{"compound": "stannite-type Cu2CdGeTe4(001)/tetragonal AgInS2(101)", "method": "r²SCAN+rVV10", "work per unit area to separate the interface into two free surfaces [J/m²]": 0.48, "smallest cross-interface atomic separation [Å]": 2.21, "interface dipole Δ [eV]": -0.61}
{"compound": "tetragonal MnGa(001)/cubic LaS(100)", "method": "r²SCAN+rVV10", "work per unit area to separate the interface into two free surfaces [J/m²]": 1.65, "smallest cross-interface atomic separation [Å]": 3.04, "work function difference (MnGa minus LaS) [eV]": 2.70}
{"compound": "R-3m SrSn2As2(0001) on F-43m AlSb(111)B", "method": "r²SCAN+rVV10", "smallest cross-interface atomic separation [Å]": 2.48, "interface dipole Δ [eV]": -0.28}
{"compound": "interstitial Cl atom at the Si0.5Ge0.5-on-Si(110) interface", "system": "1.19×10¹⁴ atoms/cm²", "method": "HSE06 hybrid DFT", "remark": "the alloy is an ordered stand-in", "E_rel of an interstitial in bulk Si vs. the main interface site [eV]": 0.19, "relative energy of the interface interstitial (main interface site as zero) [eV]": 0.00, "ΔE (main interface site → interstitial site in bulk Si0.5Ge0.5) [eV]": -0.03}
{"compound": "Si0.375Ge0.59375Sn0.03125/Si0.5625Ge0.4375 on Si0.5Ge0.5(001)", "method": "HSE06 with spin–orbit coupling", "CBO (Si0.5625Ge0.4375 − Si0.375Ge0.59375Sn0.03125) [eV]": -0.131, "VBO (Si0.375Ge0.59375Sn0.03125 − Si0.5625Ge0.4375) [eV]": 0.256, "computed energy gap of Si0.375Ge0.59375Sn0.03125 [eV]": 0.831, "computed energy gap of Si0.5625Ge0.4375 [eV]": 0.955}
{"compound": "LiF(001)–Tl(0001) interface", "method": "r²SCAN+rVV10", "remark": "this method failed a lab check: a work of adhesion's change between two substrates", "reversible work per unit area to separate the interface into two free surfaces [J/m²]": 0.29, "min(W_sep, 2γ_metal) [J/m²]": 0.29, "contact angle θ [deg]": 113}
{"compound": "CsCl-type ErMg(110)/bixbyite Gd2O3(110)", "method": "r²SCAN+rVV10", "remark": "this method failed a lab check: work of separation", "work per unit area to separate the interface into two free surfaces [J/m²]": 1.93}
{"compound": "face-centered cubic Au(111)/triclinic Te3SeO8(001)", "method": "r²SCAN+rVV10", "remark": "this method failed a lab check: work of separation", "work per unit area to separate the interface into two free surfaces [J/m²]": 0.40}